First-principles data

1. Sc₃TiSn₂N₂ (space group P3m1), (0001)-plane biaxial strain: -1.6%: r²SCAN a 3.194 Å, lattice constant c 14.34 Å, ρ 5.875 g/cm3, mean nearest-neighbour (NN) spacing 2.385 Å, shortest center-to-vertex distance in the N coordination polyhedron 2.137 Å, distance from nitrogen to the furthest atom in its first coordination sphere 2.207 Å
2. Ag₂HfSe₃ (space group C2/m), P = 1 GPa: r²SCAN m_e* 1.72 m0
3. NiPdSi₂O₈ (space group Imm2): TM (remark: doubtful: the average over energy may be far from the value at the Fermi level itself, and can even change the other way) D(E) averaged from about 0.4 eV below to about 0.4 eV above E_F 0.222 states/eV per atom
4. LaOs₂Ga₂C (space group P4/mmm): HSE06 formation energy -0.4 eV atom⁻¹
5. InAl3P2SbAs (space group Cm), -2% biaxial strain in the (100) plane: r²SCAN volume 24 Å3/atom
6. CuHg₂GaS₄ (space group I4̄2m): PBEsol volume 22 Å3/atom
7. ordered Cd₀.₇₅Zn₀.₂₅S (space group R3̄m), P = 8 GPa: PBEsol+D3 volume 17 Å3/atom
8. SrCaS2O8 (space group R-3): SevenNet-l3i5 (machine-learned potential) G_H 21.39 GPa, Young's modulus (Voigt–Reuss–Hill average) 55.77 GPa, elastic stiffness c11 79.67 GPa, elastic stiffness c12 43.12 GPa, elastic stiffness c13 33.33 GPa, elastic stiffness c33 57.13 GPa